| crystal | space group | method | Sommerfeld constant γ [mJ/(mol K²)] |
|---|---|---|---|
| CsCl-type LiPd | Pm-3m | PBEsol with the coupling to phonons | 2.37 |
| YRh$_6$Si$_4$ | P$\bar{6}$m2, no. 187 | PBEsol with the coupling to phonons | 11.05 |
| PaGe | Fm$\bar{3}$m, no. 225 | PBEsol with the coupling to phonons | 7.84 |
| AuCu3-type ThIn$_3$ | - | PBEsol with the coupling to phonons | 6.41 |
| LuZrRh$_2$ | Fm$\bar{3}$m, no. 225 | PBEsol with the coupling to phonons | 12.16 |
| YbIrIn$_5$ | P4/mmm, no. 123 | PBEsol with the coupling to phonons | 8.25 |
| TiNb$_4$MoSn$_2$ | P$\bar{4}$m2, no. 115 | PBEsol with the coupling to phonons | 70.92 |
| ullmannite-type PdSbS | P2$_1$3, no. 198 | PBEsol with the coupling to phonons | 5.13 |